First-principles data

crystal & space group & case & theory & minimum Ge–B distance at maximum stress among atoms that are neighbors in the unstrained crystal [angstrom] & longest Ge-B distance at maximum stress among pairs that are neighbours in the undeformed lattice [angstrom] & shortest interatomic distance d(Ge–Ge) at the highest stress for pairs that were neighbours before straining [angstrom] & maximum Ge-Ge distance at maximum stress among pairs that are neighbors at zero strain [angstrom] \\
\hline
Ge & Fd-3m & ordered alloy with B substituting for 1 of 16 Ge atoms, charge-neutral Ge15B cell with F-43m symmetry, under [111] uniaxial tensile stress, remaining stresses zero & DFT-r2SCAN & 2.15 & 2.74 & 2.47 & 2.77 \\